YFeGa3 [P4/mmm]
functional: PBE
net magnetic moment: 0.07 μB/atom

FeHf9Mn4 [No. 194]
functional: PBE
net magnetic moment: 0.01 μB/atom